Calculated properties

monoclinic HfTeSe4 [P2/m] by r²SCAN+rVV10 -> effective mass of electrons in the layer plane 0.18 m0, n-type DOS effective mass 0.26 m0, 300 K effective density of conduction-band states NC 3.3e+18 per cm³, energy separation to the next conduction band 0.34 eV, mh 0.31 m0, hole eff. mass (in-plane) 0.24 m0
monoclinic NaMnBr4 [C2/c] by r²SCAN+U+rVV10 -> effective mass of electrons in the layer plane 4.0 m0, n-type DOS effective mass 4.6 m0, 300 K effective density of conduction-band states NC 2.4e+20 per cm³, gap to the next-higher conduction band in the same spin channel 0.00 eV, mh 3.4 m0, hole eff. mass (in-plane) 6.6 m0
ZnMnCl4 [P2/m] by r²SCAN+U+rVV10 -> effective mass of electrons in the layer plane 0.56 m0, n-type DOS effective mass 0.74 m0, 300 K effective density of conduction-band states NC 1.6e+19 per cm³, gap to the next-higher conduction band in the same spin channel 0.23 eV, mh 3.3 m0, hole eff. mass (in-plane) 2.3 m0
monoclinic MoO(HSO4)(SO4) [P21/c] by r²SCAN+U+rVV10 -> effective mass of electrons in the layer plane 50 m0, n-type DOS effective mass 18 m0, 300 K effective density of conduction-band states NC 1.9e+21 per cm³, gap to the next-higher conduction band in the same spin channel 0.00 eV, hole eff. mass (in-plane) 45 m0, DOS effective mass m*_DOS (holes) 19 m0
MnC10O2N8H8 [P-1] by r²SCAN+rVV10 -> effective mass of electrons in the layer plane 2.2 m0, n-type DOS effective mass 5.0 m0, 300 K effective density of conduction-band states NC 2.8e+20 per cm³, gap to the next-higher conduction band in the same spin channel 0.07 eV, mh 12 m0, hole eff. mass (in-plane) 8.0 m0
C2H2BrN3Zn [P21/c] by r²SCAN+rVV10 -> effective mass of electrons in the layer plane 4.3 m0, n-type DOS effective mass 5.2 m0, 300 K effective density of conduction-band states NC 2.9e+20 per cm³, energy separation to the next conduction band 0.00 eV, mh 10 m0, hole eff. mass (in-plane) 9.9 m0
monoclinic VS2Br2 [C2/m] by r²SCAN+rVV10 -> effective mass of electrons in the layer plane 5.4 m0, n-type DOS effective mass 6.5 m0, 300 K effective density of conduction-band states NC 4.2e+20 per cm³, gap to the next-higher conduction band in the same spin channel 0.00 eV, mh 4.9 m0, hole eff. mass (in-plane) 3.7 m0
C3H5CuN4S [P21/c] by r²SCAN+rVV10 -> effective mass of electrons in the layer plane 5.2 m0, n-type DOS effective mass 14 m0, 300 K effective density of conduction-band states NC 1.3e+21 per cm³, energy separation to the next conduction band 0.00 eV, mh 4.2 m0, hole eff. mass (in-plane) 2.9 m0
monoclinic Rb2H4TeO6 [C2/c] by r²SCAN+rVV10 -> effective mass of electrons in the layer plane 0.59 m0, n-type DOS effective mass 0.55 m0, 300 K effective density of conduction-band states NC 1e+19 per cm³, energy separation to the next conduction band 1.41 eV, DOS effective mass m*_DOS (holes) 24 m0, VB effective density of states at 300 K 2.9e+21 per cm³
monoclinic Tl2Ca(SeO3)2 [C2/m] by r²SCAN+rVV10 -> effective mass of electrons in the layer plane 0.61 m0, n-type DOS effective mass 0.80 m0, 300 K effective density of conduction-band states NC 1.8e+19 per cm³, energy separation to the next conduction band 1.18 eV, mh 1.5 m0, hole eff. mass (in-plane) 2.9 m0
monoclinic PtTiS4 [C2/m] by r²SCAN+rVV10 -> effective mass of electrons in the layer plane 0.38 m0, n-type DOS effective mass 1.7 m0, 300 K effective density of conduction-band states NC 5.7e+19 per cm³, energy separation to the next conduction band 0.80 eV, mh 0.86 m0, hole eff. mass (in-plane) 1.6 m0
SrMn5Cl12 [C2/m] by r²SCAN+U+rVV10 -> effective mass of electrons in the layer plane 1.4 m0, n-type DOS effective mass 4.5 m0, 300 K effective density of conduction-band states NC 2.4e+20 per cm³, gap to the next-higher conduction band in the same spin channel 0.01 eV, energy offset to the CBM of the other spin channel 0.21 eV, mh 8.2 m0